| Formula | Symmetry | Functional | Result | observed |
|---|---|---|---|---|
| copper(I) perrhenate (CuReO4) | P63, #173 | DFT-r2SCAN | crystallographic density Dx 3.60 g/cc; signed distance to the hull of all other phases (positive above) 38 meV per atom; energy of cohesion 5.20 eV per atom | CuReO4 (phase not stated): density = 5.7 g/cm³ |
| BNbO6Te | P21, #4 | DFT-HSE06 | computed band gap 4.61 eV | - |
| InO6RuSr2 | P21/c, #14 | DFT-r2SCAN | V/N 13.0 Å^3/atom | - |
| FeMo2O7 | P-1, #2 | r2SCAN+U | site magnetic moment (max.) 3.47 μB; magnetization 0.00 T; min(E_non-FM) − EFM -1 meV per magnetic atom | - |